Computed values

formula  space group  case  functional  result  experimental value
K2AgLuCl6  Fm-3m  at 1 GPa  DFT (PBE)  length of lattice vector a 10.49 Å; mass per unit volume 3.303 g/cm3; avg. NN distance r$_{NN}$ 2.804 Å; min. K–1NN distance 3.708 Å; maximum distance from K to its first-shell neighbors 3.708 Å; volume change -3.533 %  -
TaMoN$_2$  P$\bar{3}$m1  -  DFT (PBEsol)  length of lattice vector a 2.867 Å; length of lattice vector c 5.740 Å; mass per unit volume 12.39 g/cm3; avg. NN distance r$_{NN}$ 2.186 Å  -
Zn$_2$SnGeO$_6$  R3  -  DFT (PBE)  length of lattice vector a 5.223 Å; length of lattice vector c 14.11 Å; mass per unit volume 6.248 g/cm3; avg. NN distance r$_{NN}$ 1.971 Å  -
ZnO  F-43m  -1% biaxial strain in the (111) plane  DFT (PBE)  length of lattice vector a 4.601 Å; mass per unit volume 5.551 g/cm3; avg. NN distance r$_{NN}$ 1.992 Å; min. O–1NN distance 1.992 Å; maximum distance from O to its first-shell neighbors 1.994 Å; strain perpendicular to the (111) plane 0.825 %  unstrained ZnO (zinc-blende, F-43m): a = 4.47 Å; unstrained ZnO (zincite, P63mc): density 5.606 g/cm³